First-principles data

Mg4PtSi2 (11-20) (space group R-3m), 11.0 Å film
functional: HSE06
density of states within about 0.2 eV of the Fermi energy: 0.373 states/eV per atom

YScFe2CGe2 (010) (space group Cm), 9.6 Å film
functional: PBEsol
electron work function: 4.27 eV